Calculated properties

amorphous InGaZnO4 cooled from the melt at 3 K/ps, Zn atom (bonded to 4 O; 2.68 Å from the defect) at an O vacancy (charge +2; the missing O was bonded to 3 In and 1 Zn; nearest metals In at 2.2 Å, In at 2.3 Å, In at 2.6 Å, Zn at 2.7 Å and Ga at 3.1 Å) / HSE06 on r2SCAN geometries (remark: such values missed their lab check; a learned potential made the glass) / ⁶⁷Zn quadrupole coupling C_Q (eQV_zz/h): -19.5 MHz